Computed values

## MnBe2 (P63/mmc), biaxial ε_∥ = -0.8%, (0001) plane
PBEsol results
strain normal to the (0001) plane: 0.329 %

## HfLi8O6 (R-3), biaxial ε_∥ = +2%, (0001) plane
PBE results
strain normal to the (0001) plane: -1.162 %

## Cu6Pt (R-3m), biaxial ε_∥ = -2%, (0001) plane
r2SCAN results
strain normal to the (0001) plane: 1.630 %

## Nb2Ta2CN3 (P-6m2), biaxial ε_∥ = +1.6%, (0001) plane
PBE results
strain normal to the (0001) plane: -1.743 %

## AlGaInN3 (P3m1), biaxial ε_∥ = -2.25%, (0001) plane
PBE results
strain normal to the (0001) plane: 1.038 %

## Ga2AlN3 (P3m1), +1.5% biaxial strain in the (0001) plane
PBE results
strain normal to the (0001) plane: -0.712 %

## Al2RbKGe2O8 (P3), biaxial ε_∥ = +3%, (0001) plane
PBE results
strain normal to the (0001) plane: -1.019 %

## RuCr2PdP4 (P-3m1), biaxial ε_∥ = +2.4%, (0001) plane
PBE results
strain normal to the (0001) plane: -2.094 %

## VNb3S4Se4 (P-3m1), -2% biaxial strain in the (0001) plane
PBE+D3(BJ) results
strain normal to the (0001) plane: 1.135 %

## alpha-rhodium sesquioxide, biaxial ε_∥ = +2%, (0001) plane
PBE results
strain normal to the (0001) plane: -2.394 %

## boron phosphide (P-6m2), biaxial ε_∥ = +1%, (0001) plane
rev-vdW-DF2 results
strain normal to the (0001) plane: 0.076 %

## CoRu (P3m1), biaxial ε_∥ = +1%, (0001) plane
PBEsol results
strain normal to the (0001) plane: -0.644 %

## In2Al3As5 (R3m), -4.5% biaxial strain in the (0001) plane
PBEsol results
strain normal to the (0001) plane: 2.723 %

## InMo6S8 (R-3), biaxial ε_∥ = -1.5%, (0001) plane
PBEsol results
strain normal to the (0001) plane: 2.047 %

## YLa (R3m), biaxial ε_∥ = -1.5%, (0001) plane
r2SCAN results
strain normal to the (0001) plane: 0.602 %

## Mo2NbS3Se3 (P3m1), biaxial ε_∥ = +2.25%, (0001) plane
r²SCAN+D3(BJ) results
strain normal to the (0001) plane: -0.969 %

## SnSi7C8 (P3m1), biaxial ε_∥ = +0.8%, (0001) plane
r2SCAN results
strain normal to the (0001) plane: -0.155 %

## BaSrMn2O6 (P63/mmc), +3% biaxial strain in the (0001) plane
PBEsol results
remark: not the ground state
strain normal to the (0001) plane: -1.447 %

## V2Nb3Ta3N8 (P3m1), biaxial ε_∥ = -1.6%, (0001) plane
PBEsol results
strain normal to the (0001) plane: 0.602 %

## LaCa7 (P-6m2), biaxial ε_∥ = -2%, (0001) plane
r2SCAN results
strain normal to the (0001) plane: 0.503 %

## ZrTaSi2 (R-3m), biaxial ε_∥ = +2%, (0001) plane
PBEsol results
strain normal to the (0001) plane: -3.110 %

## CoRuSi2Sb2 (R3m), biaxial ε_∥ = +0.5%, (0001) plane
PBEsol results
strain normal to the (0001) plane: -0.737 %

## MgZnO2 (P3m1), +0.8% biaxial strain in the (0001) plane
PBE results
strain normal to the (0001) plane: -0.846 %

## SnMoSi (P3212), biaxial ε_∥ = -2%, (0001) plane
PBEsol results
strain normal to the (0001) plane: 1.333 %

## ZrW3S4Se4 (P-6m2), biaxial ε_∥ = -2.4%, (0001) plane
PBE+D3(BJ) results
strain normal to the (0001) plane: 1.164 %

## AlInCu2O4 (P-3m1), biaxial ε_∥ = -0.8%, (0001) plane
PBEsol results
strain normal to the (0001) plane: 0.402 %

## In3ScO6 (R3), biaxial ε_∥ = +1.5%, (0001) plane
PBEsol results
strain normal to the (0001) plane: -1.557 %

## ScGe2SbTe5 (P3m1), biaxial ε_∥ = +0.5%, (0001) plane
rev-vdW-DF2 results
strain normal to the (0001) plane: -0.388 %

## IrCdSr3O6 (R-3c), biaxial ε_∥ = +0.8%, (0001) plane
LDA results
strain normal to the (0001) plane: -0.540 %

## NiMoP2 (P-3m1), biaxial ε_∥ = +0.8%, (0001) plane
PBEsol results
strain normal to the (0001) plane: -0.647 %

## alpha-lithium metaaluminate, biaxial ε_∥ = +1%, (0001) plane
PBEsol results
strain normal to the (0001) plane: -0.249 %

## AlNiY2O6 (R-3), biaxial ε_∥ = +2%, (0001) plane
PBEsol results
strain normal to the (0001) plane: -1.488 %